{"formula": "O-vacancy defect in an a-In-Zn-O film composition of In:Zn = 2:1 (atomic)", "case": "168-atom sample no. 5", "xc": "HSE06 + transition-state theory with r²SCAN prefactors", "remark": "a learned potential made the glass; not checked against measurements; corrected for the glass's own relaxation", "log10 of the defect diffusion coefficient in cm²/s for charge state +2 at 100 °C": -14.7, "log10 of the defect diffusion coefficient in cm²/s for charge state +2 at 200 °C": -11.6, "log10 of the defect diffusion coefficient in cm²/s for charge state +2 at 300 °C": -9.6, "log10 of the defect diffusion coefficient in cm²/s for charge state +2 at 400 °C": -8.3}
{"formula": "monoclinic Ga2O3", "case": "erbium-on-gallium substitution, octahedral Ga site, neutral, 1e20 defects/cm³, averaged over directions", "xc": "PBEsol (partly with r²SCAN force constants) + T-matrix and Boltzmann transport", "remark": "the same calculation in r2SCAN missed its lab check", "lattice thermal conductivity at 300 K with defect scattering from the mass difference only [W/(m·K)]": 14.9, "lattice thermal conductivity at 300 K with defect scattering from force-constant changes only [W/(m·K)]": 14.5}
{"formula": "pristine Cu(111)", "case": "bis(tert-butylimido)bis(dimethylamido)molybdenum adsorbed, 1.48 nm² cell", "xc": "transition-state theory on rev-vdW-DF2//r²SCAN+rVV10", "remark": "this method missed its lab check on desorption", "Arrhenius activation energy for molecular desorption (250 °C) [eV]": 1.18, "log10[k_des,mol (s⁻¹)] at 150 °C": 8.6, "log10[k_des,mol (s⁻¹)] at 250 °C": 11.3}
{"formula": "insertion HfF4(g) + SiCl2(g) → Hf(SiCl2F)F3(g)", "xc": "ωB97M-V//ωB97X-D3(BJ)", "remark": "this method missed its lab check on transition metals' reaction enthalpies", "molar reaction enthalpy ΔrH at T = 298 K [kJ/mol]": -51.2, "Gibbs free energy of reaction at 100 °C and 1 bar [kJ/mol]": 4.2, "Gibbs free energy of reaction at 200 °C and 1 bar [kJ/mol]": 20.0, "Gibbs free energy of reaction at 300 °C and 1 bar [kJ/mol]": 35.9, "Gibbs free energy of reaction at 400 °C and 1 bar [kJ/mol]": 51.7}
{"formula": "amidinate ligand loss from Al(CH3CH(CH2)CH3)2(Me-amd)* to give Al(CH3CH(CH2)CH3)2* and Me-amd* on Al/Co-terminated CoAl(110)", "case": "Me-amd: N,N'-dimethylacetamidinate", "xc": "harmonic transition-state theory on RPBE//rev-vdW-DF2", "log10(k_rev/s⁻¹) at 300 °C, per site at unit coverages": 5.3, "log10 of the fraction of gas-phase collisions with the surface that lead to reaction at 300 °C": -15.2}
{"formula": "reaction AlH2(acac)* → AlH(acac)* + H* on Al/Ir-terminated IrAl(110)", "case": "acac: acetylacetonate", "xc": "harmonic transition-state theory on optB88-vdW//rev-vdW-DF2", "remark": "the same calculation in rev-vdW-DF2 missed its lab check on barriers", "log10 of the fraction of gas-phase collisions with the surface that lead to reaction at 300 °C": 0.0}
{"formula": "gas-phase reaction [InCl2(SH)]2 → 2 InCl2(SH)", "xc": "a collision-limit estimate on ωB97M(2)//PBE0-D3(BJ)", "remark": "not checked against measurements", "log10 k∞ (s⁻¹), upper bound, 200 °C": 4.3, "log10 k∞ (s⁻¹), upper bound, 300 °C": 7.1, "log10 k∞ (s⁻¹), upper bound, 400 °C": 9.0}
{"formula": "amorphous SiOCN with 11% H (modelled as Si40O40N18C10H14)", "case": "reaction Si-O + H2 → Si-H + H-O of one molecule with one Si-O bond, at one 1.68 Å bond picked for a low transition state, with the attacked Si bonded to 2 O, 1 N and 1 C, and the leaving O to 2 Si at an angle of 153° to the bond", "xc": "transition-state theory on r²SCAN+rVV10", "remark": "not checked against measurements; the glass is a bond-switching model; may be several orders of magnitude too high; no tunnelling or back reaction", "log10 of the first-order rate constant in s⁻¹ at 25 °C for a molecule adjacent to the bond": -19.8, "lg r at 25 °C (reaction frequency r per bond in s⁻¹, gas uptake equilibrated at 1 bar)": -23.2}
{"formula": "aqueous-phase scission of the silicon–oxygen bond in Si(OSiH3)(OH)2-OH (a molecular model for SiO2) by the HF2⁻ ion", "case": "3 further explicit waters, etchant at 1 mol/L, associative path", "xc": "LC-ωPBE-D3(BJ)/SMD//B3LYP-D4", "remark": "this method missed its lab check", "Gibbs free energy of the product complex relative to the separated reactants at 25 °C [kJ/mol]": 6.1}
{"formula": "Hf5Rh2In4", "sg": "#55", "case": "r2SCAN structure, axes c < a < b", "xc": "PBEsol + Boltzmann transport with a constant mean free path", "remark": "not checked against measurements", "transverse ordinary magnetoresistance Δρ/ρ0 (three-axis mean, B × mean free path = 100 T·nm) [%]": 4.8, "transverse ordinary magnetoresistance Δρ/ρ0 (three-axis mean, B × mean free path = 1000 T·nm) [%]": 120, "orbital Δρ∥/ρ0 averaged over three axes at Bℓ = 100 T·nm [%]": 1.7, "orbital Δρ∥/ρ0 averaged over three axes at Bℓ = 1000 T·nm [%]": 22}
{"formula": "near-interface V_O, amorphous HfO2 on 1L WSe2", "case": "5.0 Å into the amorphous HfO2 from interface 2, at a site bonded to 3 Hf", "xc": "r²SCAN+rVV10", "remark": "one site in one model; shallow levels aren't counted; the defect moves or rebonds away from this site; a lower structure may be missing", "charge state stable throughout the bandgap of single-layer WSe2 [e]": 2}
{"formula": "an adlayer of CH3 on Sc/Si-terminated ScSi(010) (axes c < a < b)", "case": "1.16 nm² cell", "xc": "RPBE//rev-vdW-DF2", "remark": "not checked against measurements", "mean energy of adsorption per adsorbed species at 0.9 nm⁻² (more negative = stronger binding, zero = unbound) [eV]": -1.90, "mean energy of adsorption per adsorbed species at 3.4 nm⁻² (more negative = stronger binding, zero = unbound) [eV]": -1.88, "mean energy of adsorption per adsorbed species at 5.2 nm⁻² (more negative = stronger binding, zero = unbound) [eV]": -1.69, "mean energy of adsorption per adsorbed species at 6.9 nm⁻² (more negative = stronger binding, zero = unbound) [eV]": -1.57, "mean energy of adsorption per adsorbed species at 8.6 nm⁻² (more negative = stronger binding, zero = unbound) [eV]": -1.29, "mean energy of adsorption per adsorbed species at 13.8 nm⁻² (more negative = stronger binding, zero = unbound) [eV]": -0.52}
{"formula": "surface reaction CH3NHCH2CH2_ads → CH3NHCH2CH_ads + H_ads on single-crystal Ni(111)", "xc": "harmonic transition-state theory on optB88-vdW//rev-vdW-DF2", "remark": "the same calculation in rev-vdW-DF2 missed its lab check on barriers", "log10 k_fwd (s⁻¹) at 200 °C": 8.0, "log10 k_fwd (s⁻¹) at 300 °C": 8.9, "log10 k_fwd (s⁻¹) at 400 °C": 9.5, "log10(k_rev/s⁻¹) at 300 °C, per site at unit coverages": 7.6}
{"formula": "first transition state in the aqueous cleavage of the Si-Si bond of SiH(OSiH3)(SiH3)-SiH3 (a cluster model of silicon's native oxide) by water", "case": "3 further explicit waters, in pure water, associative path; at this point: Si-O forms", "xc": "ωB97M-V/SMD//B3LYP-D4", "Si-Si Wiberg bond order (bond to the leaving group)": 0.90, "central Si atomic charge (IAO) [e]": 0.76, "IAO partial charge of the leaving silicon atom [e]": 0.30, "Wiberg bond order (WBO) of the forming silicon–oxygen bond": 0.43}
{"formula": "hydroxylated (-111)-oriented monoclinic HfO2 surface with 2.3 × 10¹⁴ terminal and 2.3 × 10¹⁴ bridging OH per cm²", "case": "band of the bend of OH bonded to Hf (one mode per cell) at the reacting site before the step O-H* + SiMe3(NMe2) → O-SiMe3* + HNMe2, 1.3 nm² cell", "xc": "rev-vdW-DF2", "remark": "not checked against measurements", "IR intensity per cell with the field normal to the surface [km/mol]": 23}
{"formula": "product complex of the gas-phase reaction Ru(EtCp)(dmpd) + SiH(NH2)3 → RuH(dmpd) + Si(NH2)3(cyclo[C(CH2CH3)CHCHCHCH])", "case": "singlet; second reactant: a molecular model of a hydride on nitride; surface modeled: silicon nitride; dmpd: 2,4-dimethylpentadienyl", "xc": "ωB97X-D3(BJ)", "r(Ru–C) of the scissile bond [Å]": 2.15, "MBO(Ru–C) for the bond broken during the reaction": 1.31, "r(Si–H) of the scissile bond [Å]": 2.68, "MBO(Si–H) for the bond broken during the reaction": 0.03, "d(Ru–H) for the bond formed by the reaction [Å]": 1.59, "bond order (Mayer) of the Ru–H bond formed on going from reactants to products": 0.78}
{"formula": "aqueous cleavage of the Si-O bond of Si(OSiH3)2F-OSiH3 (a cluster model of SiO2) by water (helped by NH4⁺)", "case": "3 further explicit waters, etchant at 1 mol/L, associative path", "xc": "B3LYP-D4/C-PCM", "remark": "this method missed its lab check", "Gibbs free energy at 25 °C of the upper point relative to the lower point (points taken from the ωB97M-V barrier) [kJ/mol]": 71.6}
{"formula": "free-standing α-Al2O3(11-20) thin film (corundum, R-3c, 6 cation layers)", "case": "indexed on a 4.8 × 4.8 × 13.0 Å cell, at +2% biaxial strain, bare", "xc": "r²SCAN+rVV10", "remark": "not checked against measurements", "average nearest-neighbour bond length in cation plane 1 counted inwards from the surface (mean of upper and lower faces) [Å]": 1.862, "average nearest-neighbour bond length in cation plane 2 counted inwards from the surface (mean of upper and lower faces) [Å]": 1.918, "average nearest-neighbour bond length in cation plane 3 counted inwards from the surface (mean of upper and lower faces) [Å]": 1.916}
{"formula": "shorted FeCAP made of (001)-oriented Pca21 Hf0.5Zr0.5O2 and W(110) electrodes", "case": "10 cation planes thick, ordered alloy, bcc W strained to fit the film, abrupt single-domain model, polarization counted from cubic fluorite, planes counted from the interface that the polarization points away from", "xc": "r²SCAN+rVV10", "remark": "not checked against measurements", "DOS at the Fermi level in cation layer 1 [per eV per cation]": 0.10, "DOS at the Fermi level in cation layer 2 [per eV per cation]": 0.0055, "DOS at the Fermi level in cation layer 3 [per eV per cation]": 0.00028, "DOS at the Fermi level in cation layer 4 [per eV per cation]": 2e-05, "DOS at the Fermi level in cation layer 5 [per eV per cation]": 1.7e-06, "DOS at the Fermi level in cation layer 6 [per eV per cation]": 3.6e-06}
{"formula": "a-InGaZnO4 at a low density of 5.24 g/cm³", "case": "Zn atom (bonded to 3 O and 1 H; to 5 O without the defect; 1.63 Å from the defect) at an O vacancy holding one H (charge -1; as H on metal; the missing O was bonded to 1 In, 1 Ga and 1 Zn; nearest metals Zn at 1.6 Å, Ga at 2.1 Å, In at 2.7 Å, In at 3.6 Å and In at 3.7 Å)", "xc": "r²SCAN", "remark": "such values missed their lab check; a learned potential made the glass; metals trap two of the electrons, and in HSE06 such forms are almost never as stable as charge +1; includes a lasting rearrangement of the glass", "nuclear quadrupole coupling constant C_Q of ⁶⁷Zn [MHz]": -23.2, "asymmetry parameter η of the electric field gradient tensor": 0.11}
{"formula": "a 2-atom Cu cluster on bare MgO(100)", "case": "lowest heaped or upright form", "xc": "r²SCAN+rVV10", "shortest Cu-Cu bond length in the cluster [Å]": 2.19, "minimum distance to surface O atoms [Å]": 1.89, "net Bader charge of the cluster [e]": -0.17, "Hirshfeld net spin population N↑ − N↓ of the cluster [μB]": 0.0, "cluster adhesion energy referenced to the unrelaxed gas-phase cluster in its supported shape (positive means bound) [eV]": 1.81}
{"formula": "O-Ru(CO)3(tmm·H)* on amorphous Ta2O5 (4.7 OH nm⁻²) formed by chemisorption of Ru(tmm)(CO)3 at a surface O-H site", "case": "reaction Ru(CO)3(tmm·H)* + H2 → RuH(CO)3* + tmm·H2, 1.27 nm² cell", "xc": "optB88-vdW//r²SCAN+rVV10", "remark": "not checked against measurements; one patch of a glass that a learned potential made; the slab has a lower form", "activation barrier relative to the adsorbed state [eV]": 1.44, "energy of the transition state with respect to the separated reactants [eV]": 1.15, "reaction energy before product desorption, relative to the separated reactants [eV]": -0.84, "overall energy change of reaction from isolated reactants to isolated products [eV]": 0.46, "byproduct desorption energy, E_des [eV]": 1.30}
{"formula": "Si-O bond breaking by aqueous F⁻ etchant in the Si(OH)3-OGa(OH)2(H2O) cluster model of Ga silicate", "case": "3 further explicit waters, etchant at 1 mol/L, associative path", "xc": "ωB97M-V/SMD//B3LYP-D4", "remark": "this method missed its lab check; includes the metal's uptake of water; the metal may hold too few waters; forms with a further bridge, which can be much lower, were left out", "Gibbs free energy of the reactant complex relative to the separated reactants at 25 °C [kJ/mol]": -14.9, "first transition-state free energy referenced to the reactants at infinite separation (silicon–fluorine bond formation, 25 °C) [kJ/mol]": 53.7, "Gibbs free energy change for forming the intermediate adduct from the separated reactants at 25 °C [kJ/mol]": -0.4, "ΔG‡(TS2) with respect to the separated reactants for Si–O bond scission at 25 °C [kJ/mol]": 10.1, "Gibbs free energy of the product complex relative to the separated reactants at 25 °C [kJ/mol]": -11.7}
{"formula": "bare W(110)", "case": "HfCl4 adsorbed on a full inhibitor layer of 1,3-dimethylimidazol-2-ylidene (bound by IMe → C5H7N2* + ½ H2; 3.4 per nm²), less one molecule per cell,, 1.48 nm² cell", "xc": "transition-state theory on optB88-vdW//r²SCAN+rVV10", "remark": "not checked against measurements; a better pose may have been missed; with estimated vibrations", "Arrhenius activation energy for molecular desorption (250 °C) [eV]": 0.66, "log10[k_des,mol (s⁻¹)] at 150 °C": 8.6, "log10[k_des,mol (s⁻¹)] at 250 °C": 10.1, "log10[k_des,mol (s⁻¹)] at 350 °C": 11.1}
{"formula": "interstitial H in the Mo(110) subsurface", "case": "1.8 H atoms/nm², most stable site up to 2.15 Å deep", "xc": "rev-vdW-DF2", "largest shift in a host atom's position [Å]": 0.17, "energy penalty for host lattice deformation [eV]": 0.29}
{"formula": "clean (100)-oriented TiN surface", "case": "reaction [C2H2N3]* + Ru(EtCp)2 → EtCp* + [C2H2N3]Ru(EtCp)* (Ru(EtCp)2 = bis(ethylcyclopentadienyl)ruthenium) at a full inhibitor layer of 1,2,4-triazole (bound by triazole → C2H2N3* + ½ H2; 5.6 per nm²), 1.78 nm² cell, gas at 10 Pa", "xc": "transition-state theory on rev-vdW-DF2//r²SCAN+rVV10", "remark": "not checked against measurements; from a constrained structure, not a true saddle; with estimated vibrations", "log10[k(250 °C)/s⁻¹] for the adsorbed precursor state reacting": -74.1}
{"formula": "near-interface O interstitial in the o-HfO2(100)/a-SiO2 stack", "case": "6.2 Å into the amorphous SiO2 from interface 2, bonded to 2 Si at charge 0, bonded to 2 Si at charge -2", "xc": "TASK", "remark": "one site in one model; the defect moves or rebonds away from this site; its depth differs with its charge; the same calculation in HSE06 missed its lab check", "effective U for charge state -1 [eV]": -0.44}
{"formula": "C54-TiSi2", "case": "axes a < b < c", "xc": "r²SCAN + Boltzmann transport with electron-phonon scattering", "remark": "this method missed its lab check on Hall coefficients for a constant mean free path", "ordinary low-field Hall coefficient RH for B ∥ a at 295 K (negative for electrons) [×10⁻¹⁰ m³/C]": 0.275, "295 K ordinary Hall coeff. (low field, B along b, − for electrons, + for holes) [×10⁻¹⁰ m³/C]": -1.13, "low-field ordinary RH (295 K, H ∥ c) [×10⁻¹⁰ m³/C]": -0.350, "ordinary ⟨RH⟩ (295 K, B → 0, orientation average) [×10⁻¹⁰ m³/C]": -0.402, "phonon-limited μH at 295 K (from directional averages) [cm²/Vs]": 3.7}
{"formula": "the gas-phase dissociative electron attachment e⁻ + GaMe2(NiPr2) → GaMe(NiPr2) + CH3⁻", "xc": "PBE0-D3(BJ)//ωB97X-D3(BJ)", "remark": "not checked against measurements", "reaction threshold energy from thermochemistry at 0 K [eV]": 3.24}
{"formula": "amorphous Ir65Si35 (a-Ir65Si35)", "case": "melt-quenched", "xc": "GGA-PBEsol", "remark": "not fully relaxed; a learned potential made the glass", "DOS at the Fermi level [states/(eV atom)]": 0.56}
{"formula": "RuAl", "sg": "#221", "case": "lithium-on-aluminum substitution", "xc": "optB86b-vdW on r²SCAN geometries", "remark": "not checked against measurements", "solution energy of Li relative to bulk Li and bulk Al [eV]": 2.45}
{"formula": "zinc-blende ZnTe", "case": "cobalt-on-zinc substitution", "xc": "HSE06", "remark": "this method missed its lab check", "highest stable charge state [e]": 0.00, "lowest stable net charge [e]": -1}